Simulation summary

Pb substituting for Zn in Cu2ZnSnS4 in I-42m (1 in 4) was studied in r²SCAN+rVV10, where its substitutional energy equals 1.91 eV.
The (100) surface of RbBaBr3 in Pmmn (7.3 Å film) was studied in LDA (remark: doubtful: it includes the strain energy of another functional's geometry), where its surface energy per unit area equals 0.29 J/m2.
Within MS-PBEl, Ta substituting for Zr in Zr2PdAl3 in R-3m (1 in 8) is found to have an electronic DOS in a window of about ±0.4 eV centered on the Fermi energy of 0.808 states/eV per atom.
AlGa3PAs3 in P3m1, #156 was studied in r²SCAN+D4, where its calculated lowest direct band-gap energy E_dir equals 1.318 eV.
Within PBEsol, a (100)-oriented Al3V4 surface in I4/mmm, #139 (slab thickness = 7.8 Å) is found to have a WF of 3.69 eV.
The neutral nickel vacancy (site 3 of 3) in Ni5Rh2Cr in Pbam, #55 (32-atom host supercell) was studied in r²SCAN+rVV10, where its electronic DOS in a window of about ±0.4 eV centered on the Fermi energy equals 1.280 states/eV per atom, its spin polarization near the Fermi level equals -3.86 % and its maximum local spin moment equals 2.225 μ_B.
Within PBEsol, Ag5Pt in P-62m, #189 is found to have a bulk modulus B of 139 GPa.
Within HISS, Ta5CN4 in P-6m2, #187 is found to have an elastic stiffness constant C33 of 957.3 GPa, an elastic stiffness constant C44 of 244.4 GPa and a VRH Poisson's ratio of 0.204.
Within r2SCAN, HgCd2Zn2MgTe6 in Cm, #8 is found to have an E_f of -0.56 eV atom⁻¹.
W substituting for Ti in TiNb6Ga in Amm2 (1 in 4) was studied in r²SCAN+SOC (remark: doubtful: it includes the strain energy of another functional's geometry), where its substitutional energy equals 0.48 eV.
Within PET-OMat-S (machine-learned potential), the neutral manganese vacancy in MnB2 in P6/mmm, #191 (24-atom cell, Mn-rich growth conditions) is found to have a formation energy of 1.19 eV.
Within vdW-DF-cx, WRe4Ta2 in C2/m, #12 is found to have an electronic DOS in a window of about ±0.4 eV centered on the Fermi energy of 0.675 states/eV per atom.
Ni3Ti5 in P4/mmm, #123 was studied in PBEsol, where its electronic DOS in a window of about ±0.2 eV centered on the Fermi energy equals 1.090 states/eV per atom, its GH equals 48.28 GPa, its isotropic Young's modulus in the Voigt–Reuss–Hill (VRH) scheme equals 131.2 GPa, its elastic stiffness constant C11 equals 219.0 GPa, its elastic stiffness constant C12 equals 104.7 GPa and its elastic stiffness constant C13 equals 142.9 GPa.
BiAuSr in P-6m2, #187 was studied in HSE06, where its calculated E_gap equals 0.00 eV.
A zirconium dopant on a lanthanum site in SnGa3Zn4La2 in C222, #21 (on 1 of 6 sublattice sites) was studied in r²SCAN+SOC, where its electronic DOS in a window of about ±0.4 eV centered on the Fermi energy equals 0.258 states/eV per atom.
Within PBEsol, the neutral tin vacancy (site 2 of 3) in Sn3Ge7Si2 in Cm, #8 (36-atom host supercell) is found to have an electronic DOS in a window of about ±0.4 eV centered on the Fermi energy of 0.226 states/eV per atom.
Within vdW-DF-cx, a cobalt dopant on a germanium site in stannite ZnCu2GeTe4 (on 1 of 4 sublattice sites) (remark: doubtful: the moment doesn't fit the electron count, so bands are partly filled on this k-mesh) is found to have a calculated energy separation between the highest filled and lowest empty states of 0.000 eV.
Within r2SCAN, the (010) surface of Y3Ni2Si2 in Immm (10.1 Å film) is found to have an electronic DOS in a window of about ±0.2 eV centered on the Fermi energy of 0.943 states/eV per atom.
a (110)-oriented PdRuP surface in F-43m, #216 (slab thickness = 7.8 Å) was studied in SCAN+rVV10, where its WF equals 4.80 eV.
Within PBEsol, a (010) film of Ga2Nb3Ti (≈13-Å-thick layer with the outermost Ga substituted by Al, indices in the ordered crystal's lattice basis) is found to have a WF of 4.47 eV.
MoNb4SSe9 in R3m, #160 was studied in HSE06+D3(BJ), where its maximum local spin moment equals 0.720 μ_B.
Within HISS, the (10-10) surface of Sc6MnAs2 in P-62m (12.5 Å film) is found to have a calculated E_gap of 0.00 eV.
Within r²SCAN+rVV10, Hf4Mg4Sb3As in Amm2, #38 is found to have an electronic DOS in a window of about ±0.4 eV centered on the Fermi energy of 0.416 states/eV per atom.
A neutral tin-on-rhodium antisite defect in SnRh3 in P63/mmc, #194 (24-atom cell, Sn-rich growth conditions) was studied in PBEsol, where its formation energy equals -0.32 eV.